Calculated properties

crystal & symmetry & method & result \\
\hline
AgGeSiP3 & Cm & r²SCAN & net magnetic moment μ 0.00 μB per atom \\
rhombohedral GaCrO$_{3}$ & R32 & r2SCAN+U & crystal density 5.81 g/cc; formation energy ΔE$_{cp}$ relative to the most competing phases 24 meV atom⁻¹ \\